At the LAK with a full core hole on r2SCAN geometries level, an O atom (neighbours Ga at 1.87 Å (which has 4 O), In at 2.22 Å (5 O), In at 2.22 Å (5 O), In at 2.23 Å (6 O)) in a-In–Ga–Zn–O with cation ratio In:Ga:Zn = 2:1:3 (quenched, defect-free, sample ID 3, 1 eV broadening applied, energy calibrant: measured ZnO peak) (remark: such values missed their lab check; a learned potential made the glass) shows a leading-edge position of the O K-edge XAS at σ_abs = 0.25 Mb of 531.69 eV, a center of mass of the O K-edge XAS spectrum between 528 and 548 eV of 538.46 eV, a position of the 1st of 4 absorption peaks at the O K edge of 533.9 eV, a photon energy of O K-edge absorption peak 2 of 4 of 536.3 eV, an energy of the 3rd of 4 peaks in the O K-edge XAS spectrum of 539.3 eV and an O K-edge XAS peak position (4th of 4 peaks) of 544.5 eV. According to LAK with a full core hole on r2SCAN geometries, an O atom (of a hydroxyl; neighbours In at 2.22 Å (which has 5 O), In at 2.26 Å (5 O), In at 2.27 Å (6 O); H at 1.002 Å; 1.0 Å from the defect) at interstitial H (charge +1; as a hydroxyl; nearest metals In at 2.5 Å, In at 2.6 Å, In at 2.7 Å, In at 2.8 Å and Zn at 2.9 Å) in amorphous indium zinc oxide with an atomic In:Zn ratio of 5:1 (broadened by 1 eV, energy scale aligned to the experimental peak of ZnO) (remark: such values missed their lab check; a learned potential made the glass) has a leading-edge position of the O K-edge XAS at σ_abs = 0.25 Mb of 532.87 eV, a center of mass of the O K-edge XAS spectrum between 528 and 548 eV of 539.48 eV, a position of the 1st of 4 absorption peaks at the O K edge of 534.8 eV, a photon energy of O K-edge absorption peak 2 of 4 of 539.3 eV, an energy of the 3rd of 4 peaks in the O K-edge XAS spectrum of 542.0 eV and an O K-edge XAS peak position (4th of 4 peaks) of 546.8 eV. According to r2SCAN with a full core hole, an O atom (of a hydroxyl; neighbours Zn at 2.04 Å (which has 4 O), In at 2.17 Å (6 O), In at 2.24 Å (5 O); H at 0.979 Å; 0.98 Å from the defect) at interstitial H (charge +1; as a hydroxyl; nearest metals Zn at 2.5 Å, In at 2.5 Å, In at 2.7 Å, In at 2.7 Å and In at 2.8 Å) in amorphous indium zinc oxide with an atomic In:Zn ratio of 1:2 (broadened by 1 eV, energy scale aligned to the experimental peak of ZnO) (remark: such values missed their lab check; a learned potential made the glass) has a leading-edge position of the O K-edge XAS at σ_abs = 0.25 Mb of 533.84 eV, a center of mass of the O K-edge XAS spectrum between 528 and 548 eV of 539.52 eV, a position of the 1st of 2 absorption peaks at the O K edge of 536.2 eV and a photon energy of O K-edge absorption peak 2 of 2 of 538.7 eV. According to LAK with a full core hole on r2SCAN geometries, an O atom (neighbours Ga at 1.94 Å (which has 5 O), Ga at 2.07 Å (5 O), In at 2.08 Å (5 O), In at 2.36 Å (6 O)) in amorphous indium gallium oxide with an atomic In:Ga ratio of 2:1 (quenched, defect-free, sample ID 4, 1 eV broadening applied, energy calibrant: measured ZnO peak) (remark: such values missed their lab check; a learned potential made the glass) has a leading-edge position of the O K-edge XAS at σ_abs = 0.25 Mb of 531.90 eV, a center of mass of the O K-edge XAS spectrum between 528 and 548 eV of 538.66 eV, a position of the 1st of 3 absorption peaks at the O K edge of 534.4 eV, a photon energy of O K-edge absorption peak 2 of 3 of 537.6 eV and an energy of the 3rd of 3 peaks in the O K-edge XAS spectrum of 540.8 eV. At the LAK with a full core hole on r2SCAN geometries level, an O atom (neighbours Ga at 1.87 Å (which has 4 O), Zn at 1.91 Å (3 O), In at 2.18 Å (5 O), In at 2.48 Å (6 O); 2.47 Å from the defect) at an O vacancy (charge +2; the missing O was bonded to 2 In, 1 Ga and 1 Zn; nearest metals In at 2.3 Å, In at 2.3 Å, Ga at 2.3 Å, Zn at 2.4 Å and Ga at 3.6 Å) in a-In–Ga–Zn–O with cation ratio In:Ga:Zn = 3:2:1 (broadened by 1 eV, energy scale aligned to the experimental peak of ZnO) (remark: such values missed their lab check; a learned potential made the glass; includes a lasting rearrangement of the glass) shows a leading-edge position of the O K-edge XAS at σ_abs = 0.25 Mb of 532.54 eV, a center of mass of the O K-edge XAS spectrum between 528 and 548 eV of 538.31 eV, a position of the 1st of 2 absorption peaks at the O K edge of 534.7 eV and a photon energy of O K-edge absorption peak 2 of 2 of 538.4 eV. At the LAK with a full core hole on r2SCAN geometries level, an O atom (of a hydroxyl; neighbours Zn at 2.09 Å (which has 4 O), In at 2.28 Å (6 O), In at 2.52 Å (6 O); H at 0.977 Å; 0.98 Å from the defect) at interstitial H (charge +1; as a hydroxyl; nearest metals Zn at 2.4 Å, Zn at 2.6 Å, In at 2.7 Å, Ga at 3.0 Å and In at 3.0 Å) in amorphous InGaZnO4 (cooled at 270 K/ps) (1 eV broadening, energy scale calibrated to ZnO's measured peak) (remark: such values missed their lab check; a learned potential made the glass; includes a lasting rearrangement of the glass) shows a leading-edge position of the O K-edge XAS at σ_abs = 0.25 Mb of 532.76 eV, a center of mass of the O K-edge XAS spectrum between 528 and 548 eV of 538.93 eV, a position of the 1st of 3 absorption peaks at the O K edge of 535.8 eV, a photon energy of O K-edge absorption peak 2 of 3 of 538.8 eV and an energy of the 3rd of 3 peaks in the O K-edge XAS spectrum of 544.9 eV. According to r2SCAN with half a core hole, an O atom (neighbours Zn at 1.91 Å (which has 4 O), Zn at 1.96 Å (3 O), Zn at 2.00 Å (4 O), Zn at 2.14 Å (4 O); 2.91 Å from the defect) at an O vacancy (charge +2; the missing O was bonded to 3 Zn; nearest metals Zn at 1.8 Å, Zn at 1.9 Å, Ga at 3.0 Å, Ga at 3.1 Å and Ga at 3.2 Å) in amorphous gallium zinc oxide with an atomic Ga:Zn ratio of 1:2 (broadened by 1 eV, energy scale aligned to the experimental peak of ZnO) (remark: such values missed their lab check; a learned potential made the glass; includes a lasting rearrangement of the glass) has a leading-edge position of the O K-edge XAS at σ_abs = 0.25 Mb of 531.81 eV, a center of mass of the O K-edge XAS spectrum between 528 and 548 eV of 538.86 eV, a position of the 1st of 3 absorption peaks at the O K edge of 534.4 eV, a photon energy of O K-edge absorption peak 2 of 3 of 541.8 eV and an energy of the 3rd of 3 peaks in the O K-edge XAS spectrum of 544.4 eV. According to LAK with a full core hole on r2SCAN geometries, an O atom (neighbours Ga at 1.89 Å (which has 5 O), In at 2.16 Å (6 O), In at 2.20 Å (6 O), In at 2.37 Å (5 O)) in amorphous indium gallium oxide with an atomic In:Ga ratio of 1:1 (quenched, defect-free, sample ID 8, 1 eV broadening applied, energy calibrant: measured ZnO peak) (remark: such values missed their lab check; a learned potential made the glass) has a leading-edge position of the O K-edge XAS at σ_abs = 0.25 Mb of 532.21 eV, a center of mass of the O K-edge XAS spectrum between 528 and 548 eV of 538.36 eV, a position of the 1st of 2 absorption peaks at the O K edge of 533.8 eV and a photon energy of O K-edge absorption peak 2 of 2 of 539.9 eV. According to LAK with a full core hole on r2SCAN geometries, an O atom (of a hydroxyl; neighbours Zn at 2.01 Å (which has 4 O), Zn at 2.09 Å (4 O), Zn at 2.18 Å (4 O); H at 0.969 Å; 0.97 Å from the defect) at interstitial H (charge +1; as a hydroxyl; nearest metals Zn at 2.6 Å, Zn at 2.7 Å, Zn at 2.8 Å, Zn at 3.0 Å and Zn at 3.0 Å) in amorphous gallium zinc oxide with an atomic Ga:Zn ratio of 1:5 (broadened by 1 eV, energy scale aligned to the experimental peak of ZnO) (remark: such values missed their lab check; a learned potential made the glass; includes a lasting rearrangement of the glass) has a leading-edge position of the O K-edge XAS at σ_abs = 0.25 Mb of 533.30 eV, a center of mass of the O K-edge XAS spectrum between 528 and 548 eV of 539.12 eV, a position of the 1st of 2 absorption peaks at the O K edge of 536.1 eV and a photon energy of O K-edge absorption peak 2 of 2 of 544.8 eV. According to r2SCAN with a full core hole, an O atom (neighbours Ga at 1.84 Å (which has 5 O), Ga at 1.84 Å (4 O)) in a-In–Ga–Zn–O with cation ratio In:Ga:Zn = 2:3:1 (quenched, defect-free, sample ID 7, 1 eV broadening applied, energy calibrant: measured ZnO peak) (remark: such values missed their lab check; a learned potential made the glass) has a leading-edge position of the O K-edge XAS at σ_abs = 0.25 Mb of 531.65 eV, a center of mass of the O K-edge XAS spectrum between 528 and 548 eV of 538.54 eV, a position of the 1st of 4 absorption peaks at the O K edge of 533.7 eV, a photon energy of O K-edge absorption peak 2 of 4 of 537.9 eV, an energy of the 3rd of 4 peaks in the O K-edge XAS spectrum of 540.3 eV and an O K-edge XAS peak position (4th of 4 peaks) of 545.8 eV.